Simulation summary

## trigonal Li2TeF6(10-11) in No. 162, 9.6 Å thick film
HSE results
theoretical band gap: 5.42 eV

## tetragonal CuO(100) in No. 87, 10.3 Å thick film
optPBE-vdW results
remark: doubtful: it includes the strain energy of another functional's geometry
E_surf: 0.64 J m-2

## monoclinic SrPdIn4(100) in No. 11, 8.8 Å thick film
r²SCAN results
E_surf: 0.81 J m-2

## Cs2Pt2NiSe4 in Fmmm
PET-OMat-S (machine-learned potential) results
enthalpy of formation: -0.70 eV atom⁻¹